## RhNiAl2 in P4/mmm
r²SCAN results
volume per atom: 12.5 A^3/atom

## VMo3N4 in P-6m2, +2.4% shear strain between [0001] and [1-100]
GGA-PBEsol results
calculated band gap Eg: 0.00 eV

## Ti2MoPd3Ge3 in Amm2
r²SCAN results
volume per atom: 15.4 A^3/atom

## CaLaAl2Si2 in P-3m1
HSE results
compression modulus: 67 GPa

## ordered Mg0.5Zn0.5S0.75Se0.25 in P3m1, +1% uniaxial strain along [11-20]
SOGGA results
direction-averaged optical dielectric constant: 5.334
long-wavelength index of refraction (isotropic average): 2.310

## Hg2Mg2S3Se in Pmm2, on the lattice of Cd2Mg2S3Se
TM results
calculated Eg (direct): 1.058 eV

## LaRu2RhB2 in Cmmm
M06-SX results
mean density of states in a window of roughly ±0.2 eV centred on EF: 0.229 states/eV per atom

## ordered Mg1.5Zn0.5Si in Pn-3m
HISS results
compression modulus: 62 GPa

## GaSb3Se3Te3 in Pm, on the lattice of InSb3Se3Te3
r²SCAN+rVV10 results
min. optical phonon freq. at Γ (imag. as negative): 36.66 cm^-1

## NbAs2 in C2/m, -1.5% biaxial strain in the (100) plane
r²SCAN results
min. optical phonon freq. at Γ (imag. as negative): 137.1 cm^-1

## chalcopyrite AgAlTe2, +0.8% biaxial strain in the (110) plane
GGA-PBEsol results
remark: without LO-TO splitting
top zone-centre optical mode: 309 cm^-1

## Pb5HgS6 in P-3m1
SevenNet-l3i5 (machine-learned potential) results
volume per atom: 26.1 A^3/atom

## Na2AcYS4 in P2/m, at 3 GPa
GGA-PBEsol results
calculated Eg (direct): 2.220 eV

## AlSiCN in P3m1
RPA@r²SCAN results
E_form: -0.94 eV/atom

## YAP (YAlO3)
WC results
calculated band gap Eg: 5.56 eV

## YO in P6_3/mmc
LAK results
mean density of states in a window of roughly ±0.2 eV centred on EF: 0.332 states/eV per atom

## In5N4P in R3m, at 5 GPa
r²SCAN+SOC results
mean density of states in a window of roughly ±0.2 eV centred on EF: 0.062 states/eV per atom

## NiZn2 in P-3m1
PET-OMat-S (machine-learned potential) results
volume per atom: 13.1 A^3/atom

## FrK2F3 in P-3m1, +2.4% uniaxial strain along [0001]
GGA-PBEsol results
static k value: 8.5

## SrY2F8 in C2/m, -1% uniaxial strain along [001]
r²SCAN results
length of lattice vector a: 6.900 Å
length of lattice vector b: 10.27 Å
c: 4.162 Å
density: 4.803 g/cc
average nearest-neighbor distance ⟨dNN⟩: 2.275 Å
d_min(Sr–first shell): 2.534 Å

## Ba2SeTe in P4/mmm
WC results
calculated Eg (direct): 1.625 eV

## MgZn5Te2Se4 in Cm
r²SCAN+D3(BJ) results
me*: 0.13 m0

## LaLuO3 in P3m1
PET-OMat-S (machine-learned potential) results
volume per atom: 14.7 A^3/atom

## Nb2V3Fe in R-3m, +1.5% biaxial strain in the (0001) plane
HSE results
volume per atom: 14.5 A^3/atom